At the DFT (r2SCAN) level, a neutral In-site vacancy in Pt5In (C2/m) (36-atom cell, In-rich) shows a formation enthalpy of 2.72 eV.

At the r2SCAN+SOC level, a neutral Cu-site vacancy in VCuGa2 (P4/mmm) (32-atom cell, from the pure elements) shows a formation enthalpy of 0.81 eV.